GaN, Fe_Ga-B_Ga, charge 0, spin 5/2, about C1 symmetry, nucleus: N with 3 Ga at 1.95 Å and 1 Fe at 1.96 Å, 1.96 Å from the atom with the most spin by HSE06 → ¹⁴N Fermi contact hyperfine constant 5.27 MHz, ¹⁴N dipolar HFCC A_dip (A∥ = A_iso + 2A_dip) 1.02 MHz, quadrupolar coupling constant CQ for nitrogen-14 -0.78 MHz, EFG asymmetry parameter η 0.11, spin density integrated over the atom's Voronoi cell 0.172 electrons, spin-up minus spin-down s occupation in the atom's PAW sphere 0.010 electrons
beta-Si3N4 (P63/m), Hg on Si's site, charge -3, spin 1/2, about Cs symmetry, nucleus: N with 3 Si at 1.72 to 1.77 Å, 3.09 Å from the atom with the most spin, mean of 2 alike by r2SCAN on HSE06 geometries (remark: this charge is never the stable one; in a test radical the isotropic part was over 25% off the all-electron value) → ¹⁴N Fermi contact hyperfine constant 2.93 MHz, ¹⁴N dipolar HFCC A_dip (A∥ = A_iso + 2A_dip) 0.93 MHz
AlN, Y_Al-Sc_Al, charge -1, spin 1/2, about C1 symmetry, nucleus: N with 4 Al at 1.87 to 1.93 Å, 3.62 Å from the atom with the most spin by HSE06 → ¹⁴N Fermi contact hyperfine constant 15.0 MHz, ¹⁴N dipolar HFCC A_dip (A∥ = A_iso + 2A_dip) 0.87 MHz, spin density integrated over the atom's Voronoi cell 0.036 electrons, spin-up minus spin-down s occupation in the atom's PAW sphere 0.005 electrons, p-projected spin magnetization within the atom's PAW sphere 0.010 electrons
cubic BN, O_N-C_N, charge +1, spin 1/2, about C1 symmetry, nucleus: N with 4 B at 1.56 to 1.59 Å, 2.51 Å from the atom with the most spin by PBEsol on HSE06 geometries → ¹⁴N Fermi contact hyperfine constant 3.35 MHz, ¹⁴N dipolar HFCC A_dip (A∥ = A_iso + 2A_dip) 2.80 MHz, quadrupolar coupling constant CQ for nitrogen-14 0.27 MHz, spin density integrated over the atom's Voronoi cell 0.045 electrons